Simulation summary

Within rev-vdW-DF2//r²SCAN+rVV10, the reaction O-[C3H9Si]* + WCl5 → O-WCl4* + [C3H9Si]Cl at a full inhibitor layer of (dimethylamino)trimethylsilane (bound by SiMe3(NMe2) + H* → SiC3H9* + C2H7N; 2.7 per nm²), less one molecule per cell, on a-Al<sub>2</sub>O<sub>3</sub> with a surface OH coverage of 7.2 per nm² (surface cell area 1.11 nm²) (remark: not checked against measurements; one patch of a glass that a learned potential made; the slab has a lower form) is found to have an apparent barrier (transition state vs. separated reactants) of 0.11 eV, a transition-state energy relative to the adsorbed state of 1.47 eV, a ΔE<sub>r</sub> for forming the adsorbed products from the non-interacting reactants of -1.45 eV and a reaction energy from the separated reactants to the separated products of -1.11 eV.
The reaction N-H* + MoO2Cl2 → N-MoO2Cl* + HCl at a full inhibitor layer of phenol (bound by phenol → C6H5O* + H*; 1.7 per nm²), less one molecule per cell, on amorphous Si3N4 with 4.3 NH2 and 4.3 NH per nm² (1.16 nm² cell) was studied in rev-vdW-DF2//r²SCAN+rVV10 (remark: not checked against measurements; its edge-sharing tetrahedra may be unusually reactive; one patch of a glass that a learned potential made; the slab has a lower form), where its apparent barrier (transition state vs. separated reactants) equals -0.40 eV, its transition-state energy relative to the adsorbed state equals 0.87 eV and its reaction energy from the separated reactants to the separated products equals -0.21 eV.
Within ωB97M-V//r²SCAN+rVV10, the reaction Mo(cht)(CO)3 → Mo(cht)(CO)2* + CO (Mo(cht)(CO)3 = tricarbonyl(cycloheptatriene)molybdenum) at a full inhibitor layer of acetic acid (bound by AcOH + OH* → C2H3O2* + H2O; 3.4 per nm²) on amorphous SiO2 with 4.1 OH per nm² (1.45 nm² cell) (remark: not checked against measurements; a spectator ligand has slipped on or left its metal; a structure isn't fully relaxed; from a constrained structure, not a true saddle; one patch of a glass that a learned potential made; the slab has a lower form) is found to have an apparent barrier (transition state vs. separated reactants) of 1.52 eV, a transition-state energy relative to the adsorbed state of 2.33 eV and an E<sub>TS</sub>(inhibited) − E<sub>TS</sub>(uninhibited), each at its best site of 1.17 eV.
The reaction Mo(cht)(CO)3 → Mo(cht)(CO)2* + CO* (Mo(cht)(CO)3 = tricarbonyl(cycloheptatriene)molybdenum) at a full inhibitor layer of bis(dimethylamino)dimethylsilane (bound by SiMe2(NMe2)2 → SiC4H12N* + C2H6N*; 1.3 per nm²) on clean W(110) surface (surface cell area 1.48 nm²) was studied in optB88-vdW//r²SCAN+rVV10 (remark: not checked against measurements; from a constrained structure, not a true saddle; the inhibitors move aside, over an unknown barrier; the top may be a constrained point on the way into the layer), where its apparent barrier (transition state vs. separated reactants) equals 1.45 eV and its E<sub>TS</sub>(inhibited) − E<sub>TS</sub>(uninhibited), each at its best site equals 6.27 eV.